DFT results

Compound; Method; Valence band lineup (InN measured from BaMg2P2) [eV]; Conduction band lineup (InN measured from BaMg2P2) [eV]
P63mc InN(11-20) on P-3m1 BaMg2P2(10-11); r2SCAN+rVV10 with HSE06 band edges; -0.44; -1.51